1. Zn4SSe2Te in No. 156: r2SCAN E_f -0.76 eV per atom
2. Bi2ScAlO6 in No. 123: MACE-MPA-0 (machine-learned potential) Voigt–Reuss–Hill shear modulus 86.76 GPa, VRH-averaged elastic modulus E 220.7 GPa, elastic tensor component C11 283.3 GPa, elastic tensor component C12 100.2 GPa, elastic tensor component C13 100.7 GPa, elastic tensor component C33 281.9 GPa